| formula | symmetry | functional | field gradient Vzz (Cl) [×10²¹ V/m²] | field gradient's asymmetry (Cl) | quadrupole coupling size (Cl) [MHz] | highest NQR line (Cl) [MHz] |
|---|---|---|---|---|---|---|
| CuAlI2Cl2 | C2 | r2SCAN+rVV10 | 11.8 | 0.67 | 23.3 | 12.5 |